{"compound": "ordered Cd0.25Zn0.75O", "space_group": "Cm, monoclinic", "system": "+2% biaxial strain in the (100) plane", "method": "PBE+D3", "hole mass (harmonic mean over directions) [m_e]": 0.272}
{"compound": "Ir3Rh", "space_group": "C2/m", "method": "MACE-MPA-0 (machine-learned potential)", "volume [Å³/atom]": 14.3}
{"compound": "CsCrSiO4", "space_group": "Pnma, orthorhombic", "method": "DFT (r2SCAN)", "net moment [μB/atom]": 0.43}
{"compound": "MoReS2Se2", "space_group": "P3m1, trigonal", "system": "at 4.5 GPa", "method": "DFT (PBE)", "density of states within about 0.2 eV of the Fermi level [states/eV per atom]": 0.410}